When Co7SrF16 [No. 225] is calculated with hybrid DFT (HSE06), the mean atomic volume is 11.1 Å^3/atom.

We ran hybrid DFT (HSE06) on W2Zn3Ca3O12 [No. 230] and found that its theoretical minimum direct band gap is 4.42 eV.

When CuNa2As [No. 63] is calculated with r2SCAN+rVV10, the elastic shear modulus is 22 GPa and the Young's modulus E is 55 GPa.

When the Al5Ir3Os5Fe2Ta2ZrHf2(201) surface [No. 5] (spin-restricted) is calculated with DFT (r2SCAN), the vacuum work function is 4.56 eV.

We ran DFT (r2SCAN) on the (110) surface of ZrRuSb [F-43m] and found that its specific surface energy is 1.45 J m⁻².

We ran DFT (r2SCAN) on La3RuSbSiO2Br [P4/nmm] and found that its area-weighted mean surface energy from the Wulff construction is 0.29 J m⁻², its Wulff area ratio A_{hkl}/A_total for the dominant form is 82 %, its flatness of the Wulff construction is 8.55, its elongation of the Wulff shape is 1 and its sphericity of the Wulff shape is 0.48.

We ran DFT (r2SCAN) on Pd3NiCsTe2 [No. 38] and found that its elastic shear modulus is 16 GPa and its Young's modulus E is 42 GPa.

When Ni8Co [No. 139] is calculated with DFT (r2SCAN), the magnetic moment per atom is 0.87 Bohr magnetons per atom.

When Ga2Li2Ge2Si10Se2S [No. 164] is calculated with r2SCAN+rVV10, the mean atomic volume is 20.7 Å^3/atom.

When WSr6O6F6 [No. 148] is calculated with hybrid DFT (HSE06), the theoretical energy gap is 5.09 eV.

We ran DFT (r2SCAN) on BeRu3 [No. 166] and found that its magnetic moment per atom is 0.00 Bohr magnetons per atom.

When Co4GeP3 [No. 11] is calculated with DFT (r2SCAN), the calculated density is 7.16 g/cm^3, the E_compound − E_competing phases is 7 meV per atom, the cohesive energy per atom is 4.55 eV/atom and the density of states at the Fermi energy is 0.31 per eV per atom.

When AlP [No. 186] is calculated with hybrid DFT (HSE06), the theoretical energy gap is 2.59 eV. Experiment gives AlP (zincblende, F-43m) a band gap of 2.45 eV (298 K, indirect).

When TaNb5C6 [P63/mcm] is calculated with DFT (r2SCAN), the elastic shear modulus is 209 GPa and the Young's modulus E is 513 GPa.

We ran r2SCAN+rVV10 on Ac4TeS5 [Cc] and found that its magnetic moment per atom is 0.00 Bohr magnetons per atom.

We ran r2SCANh on Sn8PdSrBa6O24 [No. 38] and found that its formation enthalpy is -2.28 eV/atom.

When ordered MnCoGe0.5Si0.5 [No. 99] is calculated with DFT (r2SCAN), the formation enthalpy is -0.28 eV/atom.

We ran DFT (r2SCAN) on Mn3La4O12 [No. 12] and found that its formation enthalpy is -3.01 eV/atom.

When GaAu2Sc [No. 123] is calculated with DFT (r2SCAN), the calculated density is 11.53 g/cm^3, the E_compound − E_competing phases is 146 meV per atom, the cohesive energy per atom is 3.98 eV/atom and the density of states at the Fermi energy is 0.48 per eV per atom.

When Na2LiAl2P3O12 [No. 142] is calculated with DFT (r2SCAN), the mean atomic volume is 9.5 Å^3/atom.

When VZnMg6O8 [No. 123] is calculated with r2SCAN+U, the mean atomic volume is 9.5 Å^3/atom.

When AlBaGe [No. 187] is calculated with DFT (r2SCAN), the magnetic moment per atom is 0.00 Bohr magnetons per atom.

When K2Sc9Te10 [P-3m1] is calculated with r2SCAN+rVV10 (remark: the magnetic order is undecided), the maximum local moment m_max is 0.54 μ_B, the Js is 0.03 T, the unsigned degree of spin polarisation at EF is 12 % and the energy gain of the FM state over the most stable alternative spin configuration is 0.0 meV per magnetic atom.

We ran derived from HSE06, and from the study of doping limits (r2SCAN, against HSE06's band edges) on LiHgGaS3 [Cc] and found that its Fermi energy range ΔEF between the two doping limits is 1.15 eV.